Q: What does PET-OMat-S (machine-learned potential) give for Cd2HgZnSe4 (Cm) (+1.6% biaxial strain in the (001) plane) (remark: without LO-TO splitting)?
A: The top optical phonon is 186 cm⁻¹.

Q: What does PET-MAD-S 1.6 (machine-learned potential) give for tetragonal Be2SSe (P-4m2)?
A: The volume is 15.8 Å³ per atom.